DFT results

With rev-vdW-DF2, we obtain for the reaction AlH3(N(CH3)3)* → AlH3* + N(CH3)3* on Ru(0001) precovered with 13.8 Al per nm² (1.02 nm² cell) (remark: this method missed its lab check on clean surfaces' barriers; an adsorbed state may be short-lived; the surface itself rearranges; no saddle, as the path falls straight to the products; the top lies below the separated reactants or products) a maximum energy along the proposed reaction path, relative to the adsorbed reactant of -0.04 eV.
Calculations on decomposition of adsorbed CoH(PF3) to adsorbed CoH and adsorbed PF3 on Co/Si-terminated CoSi(100) with optB88-vdW//rev-vdW-DF2 (remark: the same calculation in rev-vdW-DF2 missed its lab check; no saddle, as the path falls straight to the products) yield a maximum energy along the proposed reaction path, relative to the adsorbed reactant of 0.04 eV.